[rev-vdW-DF2] Ni(CH₂CHCH)* on Ni(111): q_ads (Bader) = -0.38 e, adsorption-induced work function change at a coverage of one adsorbate per 0.85 nm² = -0.96 eV, ω_max of the adsorbate (harmonic) = 3015 1/cm
[r2SCAN] amorphous In-Ga-Zn-O (In:Ga:Zn = 3:1:2), In atom (bonded to 6 O at 2.05 to 2.48 Å), undefected host, quenched structure no. 5 (remark: such values missed their lab check, which had only other elements; a learned potential made the glass): ¹¹⁵In quadrupole coupling C_Q (eQV_zz/h) = -283 MHz, electric field gradient asymmetry parameter = 0.76
[r²SCAN-D4//ωB97X-D3(BJ)] the gas-phase dissociative ionization e⁻ + HfCl4(OMe2) → HfCl3(OMe2)⁺ + Cl + 2 e⁻ (remark: not checked against measurements): thermodynamic threshold energy at 0 K = 10.68 eV
[harmonic transition-state theory on optB88-vdW//rev-vdW-DF2] the reaction SiClN(CH3)2* → SiN(CH3)2* + Cl* on Mo/Si-terminated tetragonal MoSi2(110) (remark: the same calculation in rev-vdW-DF2 missed its lab check on barriers): log10(k1/s⁻¹), forward step, T = 200 °C = 10.3, log10(k1/s⁻¹), forward step, T = 300 °C = 10.9, log10(k1/s⁻¹), forward step, T = 400 °C = 11.4, common logarithm of the rate constant of the back reaction in s⁻¹ per site, at 300 °C and unit coverages = 10.0